Ta4NbC4 (0 0 1) surface (I4/m, #87), slab thickness = 4.4 Å | r²SCAN+SOC | surface energy per unit area: 2.10 J m⁻²
TiFeSi (P-62m, #189) | PBEsol+DMFT | largest screened d-shell local moment in the paramagnetic phase: 0.717 Bohr magnetons | maximum equal-time d-shell moment: 1.812 Bohr magnetons
LaPtPd4 (Cmmm, #65) | MACE-MPA-0 (machine-learned potential) | bulk elastic modulus: 126 GPa
Sc2GeTe (P6_3/mmc, #194) | PBEsol | V/N: 22.4 Å3/atom
BaPdCuGa2 (1 1 0) surface (P4/nmm, #129), slab thickness = 8.7 Å | PBEsol | surface energy per unit area: 0.91 J m⁻²
ordered W0.5Mo0.5SeTe (Cm, #8), ultrathin sheet, 2 monolayers | rVV10 | cleavage energy: 0.45 J m⁻²
ordered Ba0.5Sr1.5CuSi2O7 (Cm, #8) | HSE06 | E_f: -2.71 eV atom⁻¹
Mg4Pd5Bi4 (R3m), neutral Mg vacancy (11-fold site), 52-atom cell | r²SCAN+SOC | near-Fermi-level density of states (DOS, window half-width ≈ 0.4 eV): 0.377 states/eV per atom
AgCu2 (C2/m), Au substituting for Ag (13-fold site), 1 in 12 | HSE06 | near-Fermi-level density of states (DOS, window half-width ≈ 0.4 eV): 0.241 states/eV per atom
ordered Mg0.5Hg0.5SiP2 (I-4, #82) | LDA | V/N: 20.4 Å3/atom
HfSc3Ge4Sb4 (I4mm, #107) | PET-OMAD-S (machine-learned potential) | V/N: 20.6 Å3/atom
YPd2Ge2 (1 0 0) surface (I4/mmm, #139), slab thickness = 6.3 Å | HSE06 | work function Φ: 4.23 eV
ordered Ba0.5Sr0.5Au2, (100) surface slab, ~7 Å thick ({11-20} of the parent hexagonal lattice), outermost Au replaced by Ni | vdW-DF-C09 | near-Fermi-level density of states (DOS, window half-width ≈ 0.2 eV): 1.354 states/eV per atom | spin polarization around the Fermi energy: -55.58 % | highest spin moment of any atom: 0.450 Bohr magnetons
CdSnAs2 (cadmium tin arsenide) (P-4m2, #115), neutral missing Cd atom, 32 atoms per supercell, pure elements as reference | r2SCAN (remark: doubtful) | E_f: 2.02 eV
Ir3Si7 (Im-3m), neutral Si vacancy (next to 3 Ir and 1 Si), 40-atom cell, Ir-rich | HSE06 (remark: doubtful: it includes the strain energy of another functional's geometry) | E_f: 1.77 eV
Sn6PbGeSi4 (C222, #21) | LDA | near-Fermi-level density of states (DOS, window half-width ≈ 0.4 eV): 0.070 states/eV per atom | formation energy referenced to the I-4m2 phases of Sn3GeSi2 and Sn3PbSi2: 4.641 meV atom⁻¹